Calculated properties

[r2SCAN+rVV10] CaTiO3 perovskite (2 Er_Ti + 1 O vacancy per 8 f.u.), lowest-energy configuration found, zero stress, space group P1 (remark: not checked against measurements): maximum deviation of oxygen from its ideal crystallographic position = 0.91 Å
[r2SCAN+rVV10] anatase TiO2 with 3 P for Ti and 1 Li for Ti in 16 formula units, lowest arrangement found, stress-free, space group P1 (remark: not checked against measurements): maximum deviation of oxygen from its ideal crystallographic position = 0.78 Å